* ZrC (Fm-3m), dissolved Cr, rich limits set by the pure elements or spontaneous vacancies, ignoring other compounds: PBEsol on r2SCAN geometries (remark: not checked against measurements) Q_int (equilibrium, Zr-rich, from the most stable site) 4.63 eV, Q_int (equilibrium, C-rich, from the most stable site) 5.60 eV
* GaN, phosphorus-gallium pair (P_{N}–Gaᵢ), net spin moment: 1 μB for charge +2, 0 μB for charge +1: DFT (r2SCAN) (remark: one charge is never the lowest (negative U); such values missed their lab check) lattice relaxation energy in charge state +2, starting from the relaxed structure of charge state +1 0.80 eV, electron–phonon coupling strength (Huang–Rhys factor) in charge state +2, from the geometry of charge state +1 44, effective phonon frequency ħΩ for charge state +2 in the +2/+1 configuration coordinate diagram 16 meV, lattice relaxation energy in charge state +1, starting from the relaxed structure of charge state +2 0.77 eV, electron–phonon coupling strength (Huang–Rhys factor) in charge state +1, from the geometry of charge state +2 33, effective phonon frequency ħΩ for charge state +1 in the +2/+1 configuration coordinate diagram 20 meV
* (100) silicon substrate, originally bare with buckled dimers in a p(2×2) pattern, that has taken up 6.8 × 10¹⁴ HBr/cm², recoil ejection of SiBr3(SiH) from the surface, COM kick to SiBr₃(SiH) along the outward normal, 2 Si-Si bonds to slab, group's Si at depth 3.10 Å from topmost atom, A_cell = 1.18 nm², T = 0 K: r2SCAN molecular dynamics (remark: this method missed its lab check on differences between elements' cohesive energies; a weaker kick already tears the group apart; the threshold for a recoil of one of its atoms alone could be quite different) threshold recoil energy 7.15 eV, minimum recoil energy for ejection over the removal energy at frozen geometry 1.60
* elementary step SiH₃Cl* → SiH₂Cl* + H* on NiSi(111) (Ni/Si termination, PF₃ precoverage 2.6 nm⁻²), slab area 1.16 × 10⁻¹⁴ cm² per cell: optB88-vdW//rev-vdW-DF2 (remark: not checked against measurements; an adsorbed state may be short-lived) reaction energy with each species adsorbed separately -1.35 eV
* the product complex of the gas-phase ligand exchange WHBr4 + AlH3 → WH2Br3 + AlH2Br, doublet: ωB97M-V//ωB97X-D3(BJ) (ωB97X-V for some structures) (remark: not checked against measurements; strong spin-orbit coupling is left out) enthalpy relative to the separated reactants at 298 K -226.4 kJ mol⁻¹
* gas-phase ligand exchange Mo(CH2CHCH2)Cp(CO)2 + Al(CH₃)₂Cl → MoCpCl(CO)2 + Al(CH₂CHCH₂)(CH₃)₂: transition-state theory with Eckart tunneling on r2SCAN-D4//ωB97X-D3(BJ) (remark: not checked against measurements; one step's saddle wasn't found in DFT) log10(k∞/cm³ molecule⁻¹ s⁻¹) at 100 °C -32.1, log10(k∞/cm³ molecule⁻¹ s⁻¹) at 200 °C -27.0, log10(k∞/cm³ molecule⁻¹ s⁻¹) at 300 °C -24.3, log10(k∞/cm³ molecule⁻¹ s⁻¹) at 400 °C -22.8
* CoSi2 (Fm-3m), cleavage through a sheet of W on Co sites in the (111) plane, fluorite-type structure, 2.05 W per nm² or 1 per 4 primitive cells of the plane, neutral cell, cut between atomic planes 1.53 Å apart, with Si outermost on both sides: DFT (r2SCAN) cleavage stress σ at an opening of 0.25 Å (unrelaxed) 25.7 GPa, cleavage stress σ at an opening of 0.45 Å (unrelaxed) 29.4 GPa, cleavage stress σ at an opening of 0.65 Å (unrelaxed) 26.5 GPa, cleavage stress σ at an opening of 0.9 Å (unrelaxed) 20.1 GPa, cleavage stress σ at an opening of 1.4 Å (unrelaxed) 8.85 GPa, cleavage stress σ at an opening of 2.2 Å (unrelaxed) 2.60 GPa
* amorphous In-Ga-O with In:Ga = 3:1, In atom (bonded to 5 O at 2.07 to 2.21 Å), no defects, quench #8: LAK on r2SCAN geometries (remark: such values missed their lab check, which had only other elements; a learned potential made the glass) indium-115 quadrupolar coupling C_Q 214 MHz
* α-cristobalite SiO2(101) with 4.9 single silanols per nm², surface O atom (bonded to Si, and to Sb of the adsorbate; 0.4 Å below the adsorbate-free surface's top heavy atom) beside the adsorbed product of the step O-SbI2* + H2O → O-SbI(OH)* + HI (earlier: SbI3 binds at O-H and loses I as HI), coverage 0.61 per nm²: HSE06 ΔSCF on r2SCAN+rVV10 geometries (remark: its lab check passed, but had no case like this; the product may have lower forms; less sure, as electrons probably drifted into a level that the hole pulls down) O 1s core ionization energy (relative to the vacuum level of the surface with no adsorbate, calibrated using one experimental peak) 537.31 eV, O 1s binding energy shift relative to the substrate peak -0.64 eV
* zircon (ZrSiO₄), diffusion of interstitial nitrogen, path: the lowest for long-range travel, charge -3: DFT (r2SCAN) (remark: a rival form or path lies close; not checked against measurements) minimum eigenvalue of ΔPij = Pij(saddle) − ⟨Pij(ground state)⟩, averaged over orientations, P being the elastic dipole tensor (positive for expansion) -10.9 eV, intermediate principal value of the saddle-point elastic dipole tensor relative to the orientation-averaged ground state (positive = expansive) -8.1 eV, largest principal value of the saddle-point elastic dipole tensor relative to the orientationally averaged ground-state dipole tensor (positive for lattice expansion) 0.0 eV
* uncovered (0001) face of cobalt, C atom (in CH3Zn; bonded to 3 H and Zn) of reacted ZnMe2 (split into CH3Zn (on Co) and CH3 (on Co)), surface coverage 1.19 nm⁻²: PBEsol ΔSCF on r2SCAN+rVV10 geometries (remark: not checked against measurements; other products may be lower; the hole is probably overscreened in this small cell; a charge-transfer final state, so the main line may lie higher) ΔBE(C 1s) + Φ(adsorbate-free surface), relative to C coordinated to 3 H and one Zn in gaseous ZnMe2 -1.45 eV
* O-site F dopant in a-InGaZnO₄, O site, original bond lengths 1.81 Å (Ga), 2.00 Å (Zn), 2.10 Å (In): DD-PBE0 (remark: a learned potential made the glass; not checked against measurements; one site in one model) Fermi level, counted upwards from the conduction band minimum, at which the ion takes two electrons and parts into a neutral O vacancy and a distant ion (charge +1) -0.05 eV
* In₃AlAs₄ (P-43m), niobium replacing aluminum (Nb_{Al}), atomically ordered alloy: r2SCAN+rVV10 minimum Nb–As interatomic distance in charge state +1 2.53 angstrom, displacement of Nb from the lattice site in charge state +1 0.01 angstrom, minimum Nb–As interatomic distance in charge state 0 2.56 angstrom, displacement of Nb from the lattice site in charge state 0 0.01 angstrom
* amorphous In-Ga-O with In:Ga = 1:5, O atom (bonded to 1 In and 2 Ga; 2.77 Å from the defect) at an O vacancy holding one H (charge -1; as H on metal; the missing O was bonded to 3 Ga; nearest metals Ga at 1.9 Å, Ga at 2.1 Å, Ga at 2.2 Å, Ga at 3.2 Å and Ga at 3.3 Å): DFT (r2SCAN) (remark: not checked against measurements; a learned potential made the glass; metals trap two of the electrons, and in HSE06 such forms are almost never as stable as charge +1; without the cell's charged background, about 0.2 eV higher per unit of positive charge; with the core hole its sign may differ) initial-state ΔBE(O 1s) vs. the O mean in the defect-free film -0.08 eV, initial-state O 1s core-level binding energy shift relative to the same atom in the defect-free structure -0.36 eV
* ZrSSe (Se/Zr/S, bottom to top) atop monolayer SnSe₂, AbC BaC stacking, site order bottom to top, uppercase = anion, coherently strained layers: rev-vdW-DF2 (remark: not checked against measurements) VB edge position relative to E_vac on the upper side -6.029 eV, conduction band edge Ec relative to the vacuum level on the upper side -5.421 eV
* WN (Pm-3m), In on N's site, rich limits set by the pure elements or spontaneous vacancies, ignoring other compounds: PBEsol on r2SCAN geometries (remark: not checked against measurements) In impurity formation energy in the W-rich limit, referenced to bulk In 4.50 eV, In impurity formation energy in the N-rich limit, referenced to bulk In 5.60 eV
* V_O–H complex near the a-HfO₂/a-Al₂O₃ interface, 0.9 Å into the a-Al₂O₃ from interface 1: hybrid DFT (HSE06) (remark: one site in one model; a lower structure may be missing; the passivant doesn't stay bonded at the defect; a nearby site is lower; a lower state of another sort isn't counted; includes a wider rearrangement of the stack; its depth differs with its charge; not checked against measurements) H dissociation energy to interstitial H 4.6 Å into a-Al₂O₃, EF at the VBM of a-HfO₂ -0.14 eV
* MgZnO₂, Pmc2₁ phase, with 12.5% of Mg replaced by Sn (2.6 × 10^21 cm^-3), ordered alloy, neutral dopants in a periodic supercell, undoped r2SCAN lattice parameters, without SOC: TASK on r2SCAN geometries (remark: not checked against measurements; the host is distorted throughout the cell; one dopant per cell can't show mixed charge states) number of delocalized host-band carriers per dopant atom 0.00
* shorted capacitor of wurtzite Al0.67Sc0.33N (0001) on Pt(111) and under Hf-ended HfN(111), 8 cation planes thick, ordered alloy with zigzag chains of the rarer cation, fcc Pt and rock-salt HfN strained to fit the film, abrupt single-domain model, polarized away from the top interface: TASK on r2SCAN+rVV10 geometries (remark: the same calculation in HSE06 missed its lab check) electron injection barrier at the electrode from which the polarization points away 1.17 eV, electron Schottky barrier height with polarization pointing toward the interface 2.75 eV, Φp (P pointing away from the interface) 2.87 eV, φBp at the interface where P points from the film into the electrode 1.30 eV
* indium on the hafnium site near the interface of a-HfO₂ on a-InGaZn₄O₇, within a-HfO₂, 2.6 Å beyond interface 1, first shell of 7 O: HISS (remark: one site in one model; shallow levels aren't counted; includes a wider rearrangement of the stack) energetically favored charge state with the Fermi level at the top of the valence band of amorphous InGaZn₄O₇ 1 e, stable charge state at the CBM of amorphous InGaZn₄O₇ -1 e
* SiC (P6₃mc), N on Si's site at the C core of the basal 30° Shockley partial, 4H polytype, Burgers vector 1/3⟨1-100⟩, line along ⟨11-20⟩, glide plane (0001), core structure: glide set, with its core atoms paired along the line, one defect per 12.3 Å of line: DFT (r2SCAN) (remark: this method missed its lab check in Si) binding energy to the dislocation (positive = attractive) at a Fermi level 0.44 eV above the VBM 1.05 eV, binding energy to the dislocation (positive = attractive) at a Fermi level 1.85 eV above the VBM 1.92 eV
* (2×1)-reconstructed Ge(100) surface with each dimer atom capped by a single H, etch step F2(g) → F (on a further Ge) + F (on the site's neighbour H), with the surface's Ge-H (the named bond) parted, which frees HF (the first reaction of F2 near the Ge-H end group's bond of (*Ge)2(*GeH)GeH), simulation box with 1.28 nm² in-plane area: r2SCAN+rVV10 (remark: not checked against measurements) energy of the product state with respect to the non-interacting reactants -4.42 eV
* reaction Ta(CH3)3Cl2(g) + 35/4 SiH2Cl2(g) → TaSi2(s) + 15/4 SiCl4(g) + 3 SiH3CH3(g) + 2 H2(g) + 9/2 HCl(g): RPBE//rev-vdW-DF2 (remark: this method missed its lab check, putting depositions too far uphill) electronic energy of reaction 0.71 eV, ΔG_rxn (200 °C, each gas at 1 bar) -0.63 eV, ΔG_rxn (300 °C, each gas at 1 bar) -0.89 eV, ΔG_rxn (400 °C, each gas at 1 bar) -1.14 eV
* HBr-induced splitting of Ti(OH)₃-OTi(OH)₃ (TiO₂ model cluster) at its Ti–O bond under aqueous conditions, pathway with the new ligand coordinating to the metal first, 3 additional explicit waters, preformed etchant complex at 1 mol/L: ωB97M-V/SMD//B3LYP-D4 (remark: this method missed its lab check; rough, as its top isn't a saddle; the metal has fewer neighbors than in many solids, so may react far more easily than its film; the metal may hold too few waters; ωB97M-V's barriers on metals are below measured ones; forms with a further bridge, which can be much lower, were left out) decadic logarithm of the Eyring–Polanyi rate per bond in s⁻¹ at 25 °C with the pre-formed etchant complex at 1 mol dm⁻³ 3.6